First-principles data

Formula; Case; Method; Result
gas-phase reaction SiH3(NSi2H6) → SiH2(NSi2H6) + H; NSi2H6: disilylamido; PBE0-D3(BJ); "R(Si-H_LG) in the reactant, LG = leaving group 1.487 Å; sum of Wiberg-Mayer bond orders to the leaving ligand 0.94; compliance-based force constant of the bond that breaks 280 N/m; total Bader charge of the departing ligand in the reactant complex -0.68 e; unrelaxed electronic dissociation energy 390 kJ/mol"
gas-phase reaction SiHF3 → SiF3 + H; -; PBE0-D3(BJ); "R(Si-H_LG) in the reactant, LG = leaving group 1.460 Å; sum of Wiberg-Mayer bond orders to the leaving ligand 0.88; compliance-based force constant of the bond that breaks 318 N/m; total Bader charge of the departing ligand in the reactant complex -0.66 e; unrelaxed electronic dissociation energy 416 kJ/mol"
gas-phase reaction Si2H6 → SiH2(SiH3) + H; -; PBE0-D3(BJ); "R(Si-H_LG) in the reactant, LG = leaving group 1.487 Å; sum of Wiberg-Mayer bond orders to the leaving ligand 0.97; compliance-based force constant of the bond that breaks 280 N/m; unrelaxed electronic dissociation energy 373 kJ/mol"
gas-phase reaction SiH(NMe2)3 → Si(NMe2)3 + H; -; PBE0-D3(BJ); "R(Si-H_LG) in the reactant, LG = leaving group 1.490 Å; sum of Wiberg-Mayer bond orders to the leaving ligand 0.85; compliance-based force constant of the bond that breaks 272 N/m; total Bader charge of the departing ligand in the reactant complex -0.70 e; unrelaxed electronic dissociation energy 399 kJ/mol"
gas-phase reaction SiH3Cl → SiH2Cl + H; -; PBE0-D3(BJ); "R(Si-H_LG) in the reactant, LG = leaving group 1.480 Å; sum of Wiberg-Mayer bond orders to the leaving ligand 0.94; compliance-based force constant of the bond that breaks 290 N/m; total Bader charge of the departing ligand in the reactant complex -0.66 e; unrelaxed electronic dissociation energy 382 kJ/mol"
gas-phase reaction SiH2I2 → SiHI2 + H; -; PBE0-D3(BJ); "R(Si-H_LG) in the reactant, LG = leaving group 1.477 Å; sum of Wiberg-Mayer bond orders to the leaving ligand 0.91; compliance-based force constant of the bond that breaks 291 N/m; total Bader charge of the departing ligand in the reactant complex -0.64 e; unrelaxed electronic dissociation energy 360 kJ/mol"